Within ωB97M-V/SMD//B3LYP-D4, the reaction H2O + GeH(SiH3)3 → H2 + Ge(OH)(SiH3)3 in aqueous solution (1 M undissociated species in pure water, implicit solvent only) (remark: checked against only a few measurements) is found to have a free energy of reaction ΔGr (T = 25 °C) of 17.2 kJ/mol and an electronic energy difference ΔEel (products minus reactants) of 30.3 kJ/mol.
the aqueous reaction H2O + H16Si10 (SMILES [SiH2]1[SiH]2[SiH2][SiH]3[SiH2][SiH]1[SiH2][SiH]([SiH2]2)[SiH2]3) → H18OSi10 (SMILES O[SiH2][SiH]1[SiH2][SiH]2[SiH2][SiH2][SiH2][SiH]([SiH2]1)[SiH2]2) (undissociated molecules at 1 mol/L in pure water, no explicit solvent) was studied in DLPNO-CCSD(T)/CBS//B3LYP-D4 plus ωB97M-V/SMD solvation (remark: checked against only a few measurements), where its free energy of reaction ΔGr (T = 25 °C) equals -21.5 kJ/mol.
the reaction H2O2 + Si(GeH3)(OSiH3)3 → H2O + Si(OGeH3)(OSiH3)3 in aqueous solution (1 M undissociated species in pure water, implicit solvent only) was studied in DLPNO-CCSD(T)/CBS//B3LYP-D4 plus ωB97M-V/SMD solvation (remark: checked against only a few measurements), where its free energy of reaction ΔGr (T = 25 °C) equals -480.9 kJ/mol.
Within ωB97M-V/SMD//B3LYP-D4, the reaction HF + Si(OH)3(NHSiH3) → SiH3(NH2) + SiF(OH)3 in aqueous solution (1 M undissociated species in pure water, implicit solvent only) (remark: checked against only a few measurements; the continuum hydrates HF too weakly) is found to have a free energy of reaction ΔGr (T = 25 °C) of -71.6 kJ/mol and an electronic energy difference ΔEel (products minus reactants) of -62.4 kJ/mol.
the aqueous reaction Si(NH2)(SiH3)2(NHSiH3) + H2O → SiH3(NH2) + Si(OH)(NH2)(SiH3)2 (undissociated molecules at 1 mol/L in pure water, no explicit solvent) was studied in LC-ωPBE-D3(BJ)/SMD//B3LYP-D4 (remark: checked against only a few measurements), where its free energy of reaction ΔGr (T = 25 °C) equals -29.9 kJ/mol.
Within r2SCAN-D4/SMD//B3LYP-D4, the reaction S(O)2(OH)(OOH) + SiH2(SiH3)2 → H2SO4 + SiH2(SiH3)(OSiH3) in aqueous solution (1 M undissociated species in pure water, implicit solvent only) (remark: checked against only a few measurements) is found to have a free energy of reaction ΔGr (T = 25 °C) of -491.1 kJ/mol.
Within PBE0-D3(BJ)/SMD//B3LYP-D4, the aqueous reaction HCl + GeH2(OH)(GeH3) → H2O + GeH2Cl(GeH3) (undissociated molecules at 1 mol/L in pure water, no explicit solvent) (remark: checked against only a few measurements) is found to have a free energy of reaction ΔGr (T = 25 °C) of -57.2 kJ/mol.
Within ωB97M-V/C-PCM//B3LYP-D4, the aqueous reaction H3PO4 + Hf(OH)3(OAl(OH)2(H2O)) → P(O)(OH)2(OHf(OH)3) + Al(OH)3(H2O) (undissociated molecules at 1 mol/L in pure water, no explicit solvent) (remark: checked against only a few measurements) is found to have a free energy of reaction ΔGr (T = 25 °C) of 5.0 kJ/mol.
Within LC-ωPBE-D3(BJ)/SMD//B3LYP-D4, the aqueous substitution reaction between H2SO4 and Ti(OH)3(OTi(OH)3) yielding Ti(OH)3(OS(O)2(OH)) and Ti(OH)4 (1 M undissociated species in pure water, implicit solvent only) (remark: checked against only a few measurements) is found to have a free energy of reaction ΔGr (T = 25 °C) of -13.7 kJ/mol.
Within DLPNO-CCSD(T)/CBS//B3LYP-D4 plus ωB97M-V/SMD solvation, the aqueous HF + Si(OH)3(OGe(OH)3) reaction that gives SiF(OH)3 + Ge(OH)4 (1 M undissociated species in pure water, implicit solvent only) (remark: checked against only a few measurements; the continuum hydrates HF too weakly) is found to have a free energy of reaction ΔGr (T = 25 °C) of -39.4 kJ/mol.
the reaction HF + Si(OH)3(OSiH3) → SiH3(OH) + SiF(OH)3 in aqueous solution (1 M undissociated species in pure water, implicit solvent only) was studied in ωB97M-V/SMD//B3LYP-D4 (remark: checked against only a few measurements; the continuum hydrates HF too weakly), where its free energy of reaction ΔGr (T = 25 °C) equals -29.5 kJ/mol and its electronic energy difference ΔEel (products minus reactants) equals -22.8 kJ/mol.
Within DLPNO-CCSD(T)/CBS//B3LYP-D4 plus ωB97M-V/SMD solvation, the aqueous reaction H3PO4 + Ti(NH2)3(NHTi(NH2)3) → Ti(NH2)4 + Ti(NH2)3(OP(O)(OH)2) (1 M undissociated species in pure water, implicit solvent only) (remark: checked against only a few measurements) is found to have a free energy of reaction ΔGr (T = 25 °C) of -83.1 kJ/mol.